Task: estimate the PET-OMat-S (machine-learned potential) result for Al₂Cu₃Mo (C2).
Answer: highest zone-center phonon frequency of the computed cell 374.9 1/cm

Task: estimate the PBEsol result for V_P[0] (next to 4 Ga) in Ga₅In₃P₂Sb₆ (Pmm2) (32-atom supercell, referenced to the pure elements).
Answer: defect formation enthalpy ΔHf 1.95 eV

Q: What does HSE06 give for V_Rb[0] in As₂Cu₃KRb₂ (R3̄m) (32-atom supercell, referenced to the pure elements) (remark: doubtful: it includes the strain energy of another functional's geometry)?
A: The defect formation enthalpy ΔHf is 1.73 eV.

Task: estimate the HSE06 result for Ge_Si in Cu₂S₄SiSr (I4̄2m) (substitution level 1/4).
Answer: substitution energy E_sub 1.10 eV

Q: What does MACE-MPA-0+D3(BJ) (machine-learned potential) give for BiRb₃S₄ (I4̄3m)?
A: The average volume per atom is 31.6 A^3/atom.

Q: What does r2SCAN+rVV10 give for Pb substituting for Sr in perovskite SrHfS3 (Pnma) (1 in 8)?
A: The substitution energy E_sub is 3.90 eV.

Task: estimate the r2SCAN+D3(BJ)-ATM result for the (100) surface of VAlO3 (P21/m) (9.8 Å film) (remark: not the ground state).
Answer: E_vac − E_VBM 4.88 eV

Task: estimate the HSE06 result for Cd₂S₂TeZn (112̄0) (P3m1) (slab thickness = 10.4 Å).
Answer: computed bandgap energy 1.87 eV